Calculated properties

Sc2SnN in Immm by PBEsol -> DOS within ~0.2 eV of E_F 1.260 states/eV per atom, avg. Fermi velocity v_F 2.323 10⁵ m/s
cubic NiCuAl2 in Fm-3m, #225 by r²SCAN -> DOS within ~0.2 eV of E_F 0.220 states/eV per atom, avg. Fermi velocity v_F 10.56 10⁵ m/s, direction-averaged Drude plasma frequency 7.261 eV, direction-averaged ρλ 9.840 10⁻¹⁶ Ω m²
SrPtZn2Si in I4mm by optB88-vdW -> DOS within ~0.2 eV of E_F 0.355 states/eV per atom
Ir2Ni in Immm by PBEsol -> DOS within ~0.2 eV of E_F 1.110 states/eV per atom, avg. Fermi velocity v_F 3.647 10⁵ m/s, Hill shear modulus 172.8 GPa, polycrystalline Young's modulus (Hill) 442.9 GPa, Poisson's ratio ν_H in the Hill approximation 0.282, aggregate compressional wave velocity V_P 5.473 km s⁻¹
orthorhombic SrPdPt2O6 in Cmmm, #65, +3% (100) biaxial strain by AM05 -> DOS within ~0.2 eV of E_F 0.302 states/eV per atom
trigonal barium disilicide, under biaxial strain of +1.5% in the (0001) plane, other dimensions fixed by HSEsol -> DOS within ~0.2 eV of E_F 0.220 states/eV per atom, avg. Fermi velocity v_F 6.203 10⁵ m/s, energy difference ΔE with respect to the unstrained lattice 5.624 meV atom⁻¹, half-trace of the in-plane stress tensor (compression negative) 2.338 GPa
trigonal Cu3AuSn2 in P-3m1, #164 by HSE06 -> DOS within ~0.2 eV of E_F 0.249 states/eV per atom
trigonal ordered Sn0.25Si0.25Ge0.5 in P3m1, #156, at a pressure of 3 GPa by PBEsol -> DOS within ~0.2 eV of E_F 0.116 states/eV per atom
cubic TiPdZnIn in F-43m, #216 by BEEF-vdW -> DOS within ~0.2 eV of E_F 0.597 states/eV per atom, avg. Fermi velocity v_F 3.517 10⁵ m/s
orthorhombic ScTiPt2 in Pmma, #51 by HSE06 -> DOS within ~0.2 eV of E_F 0.455 states/eV per atom
MoNi4 in I4/m, +3% biaxial strain in the (001) plane, other dimensions held by HISS -> DOS within ~0.2 eV of E_F 0.530 states/eV per atom, energy difference ΔE with respect to the unstrained lattice 30.91 meV atom⁻¹, half-trace of the in-plane stress tensor (compression negative) 13.77 GPa
monoclinic ordered Si0.5Ge0.125Sn0.375 in P2, #3 by LDA -> DOS within ~0.2 eV of E_F 0.034 states/eV per atom
cubic ScAgZnAl in F-43m, #216, +1% (001) biaxial strain by OFR2 (remark: doubtful: the average over energy may be far from the value at the Fermi level itself, and can even change the other way) -> DOS within ~0.2 eV of E_F 0.298 states/eV per atom
trigonal V2Ta in P-3m1, #164, using the V2W cell parameters by SCAN -> DOS within ~0.2 eV of E_F 1.457 states/eV per atom, avg. Fermi velocity v_F 3.097 10⁵ m/s
tetragonal TaNb2Mo5 in I4/mmm, #139, -1.5% (001) biaxial strain by PBEsol -> DOS within ~0.2 eV of E_F 0.536 states/eV per atom, energy difference ΔE with respect to the unstrained lattice 10.54 meV atom⁻¹, half-trace of the in-plane stress tensor (compression negative) -7.234 GPa
orthorhombic Hf2PtAu in Cmmm, #65 by LDA -> DOS within ~0.2 eV of E_F 0.887 states/eV per atom, avg. Fermi velocity v_F 4.523 10⁵ m/s
orthorhombic RhPt2Cu in Pmmm, #47 by LDA -> DOS within ~0.2 eV of E_F 1.282 states/eV per atom, avg. Fermi velocity v_F 2.652 10⁵ m/s
orthorhombic YCuZn in Cmcm, #63 by WC -> DOS within ~0.2 eV of E_F 0.651 states/eV per atom
MgLaNi2Bi2 in P-3m1 by AM05 -> DOS within ~0.2 eV of E_F 0.574 states/eV per atom
orthorhombic Hf2ZrN in Immm, #71, using the Hf2TiN cell parameters by PBEsol -> DOS within ~0.2 eV of E_F 0.632 states/eV per atom, avg. Fermi velocity v_F 3.776 10⁵ m/s, direction-averaged Drude plasma frequency 4.402 eV, direction-averaged ρλ 12.29 10⁻¹⁶ Ω m²
rhombohedral YNbP2 in R-3m, #166 by PBEsol -> DOS within ~0.2 eV of E_F 0.372 states/eV per atom, avg. Fermi velocity v_F 4.472 10⁵ m/s, Hill shear modulus 77.97 GPa, polycrystalline Young's modulus (Hill) 195.7 GPa, elastic tensor component C11 232.8 GPa, elastic tensor component C12 66.44 GPa
orthorhombic NiCu in Pmma, #51 by r2SCAN+rVV10 -> DOS within ~0.2 eV of E_F 1.050 states/eV per atom, avg. Fermi velocity v_F 2.474 10⁵ m/s
rhombohedral Zr2CO in R-3m, #166, under uniaxial strain of -0.5% in the [0001] direction by HISS+SOC -> DOS within ~0.2 eV of E_F 0.212 states/eV per atom, avg. Fermi velocity v_F 7.901 10⁵ m/s, energy difference ΔE with respect to the unstrained lattice 0.309 meV atom⁻¹, stress along the uniaxial loading direction (positive for tension) -1.572 GPa
rhombohedral yttrium monochloride in R-3m, #166 by HSE03 (remark: doubtful: a missing or small moment may come from starting with too little spin, or none) -> DOS within ~0.2 eV of E_F 1.723 states/eV per atom, avg. Fermi velocity v_F 1.057 10⁵ m/s